DFT results

Within Stillinger-Weber (force field), HgZn₄Se₂Te₃ (R3m, No. 160) (uniaxial [112̄0] strain of -2.4%) is found to have an energy relative to the unstrained cell of 3.621 meV/atom and a uniaxial stress, positive in tension of -1.886 GPa. In₂NP (P3m1, No. 156) (-1.5% (0001) biaxial strain) was studied in LAK, where its energy relative to the unstrained cell equals 5.641 meV/atom and its mean in-plane stress, positive in tension equals -2.694 GPa. Within GFN1-xTB (tight binding), rhombohedral dibismuth tritelluride (R3̄m, No. 166) (+3% strain along [112̄0], no Poisson relaxation) is found to have an energy relative to the unstrained cell of 6.720 meV/atom and a uniaxial stress, positive in tension of 2.166 GPa. HgZn₃STe₃ (P3m1, No. 156) (+0.8% (101̄0) biaxial strain) was studied in r²SCAN, where its energy relative to the unstrained cell equals 0.983 meV/atom and its mean in-plane stress, positive in tension equals 0.688 GPa.